Simulation summary

Within r2SCAN+rVV10, the reaction SiH4 → SiH3* + H* (opening one of the surface's Si-Si bonds) on Si(100)-(2×1), with one H on each dimer atom (1.18 nm² cell) is found to have a length of the new Si-Si bond in the product of 2.35 Å and a length of the new H-Si bond in the product of 1.49 angstrom.